* intermetallic AgGa4Al3 (C2/m, #12): optB88-vdW (remark: doubtful: it includes the strain energy of another functional's geometry) heat of formation 0.05 eV atom⁻¹
* Mg4ZnCd5Se8Te2 (Cm): r2SCAN (remark: doubtful: it includes the strain energy of another functional's geometry) heat of formation -0.94 eV atom⁻¹
* CaIn2Ge2 (calcium indium germanide) (P-3m1, #164): optB88-vdW (remark: doubtful: it includes the strain energy of another functional's geometry) heat of formation -0.26 eV atom⁻¹
* Zn3S2Se (Cmc21, #36): PBEsol heat of formation -0.77 eV atom⁻¹
* Cu4Pt4Au (Imm2): BEEF-vdW (remark: doubtful: it includes the strain energy of another functional's geometry) heat of formation -0.06 eV atom⁻¹
* ordered PbS0.25Te0.25Se0.5 (P21/m, #11): HSE06 heat of formation -0.55 eV atom⁻¹
* intermetallic W4Pt4AgAu3 (I4mm, #107): PBEsol heat of formation -0.14 eV atom⁻¹
* intermetallic Mg4Ag6InHg (P2/m, #10): rev-vdW-DF2 (remark: doubtful: it includes the strain energy of another functional's geometry) heat of formation -0.18 eV atom⁻¹
* FrNa2P (francium sodium phosphide) (Pmmn, #59): SCAN+rVV10 (remark: doubtful: it includes the strain energy of another functional's geometry) heat of formation -0.39 eV atom⁻¹
* Ta4WSe10 (tantalum tungsten selenide) (Cm, #8): MS-B86bl (remark: doubtful: it includes the strain energy of another functional's geometry) heat of formation -0.68 eV atom⁻¹
* intermetallic Ti4Co3IrRh4 (P2/c, #13): r2SCAN heat of formation -0.51 eV atom⁻¹
* MgPt3O8 (magnesium platinum oxide) (R-3m, #166): PBEsol (remark: doubtful: it includes the strain energy of another functional's geometry) heat of formation -0.73 eV atom⁻¹